Calculated properties

CaLu2S5SeZr (space group Cm, #8) by DFT (r2SCAN) -> net magnetic moment μ 0.00 Bohr magnetons per atom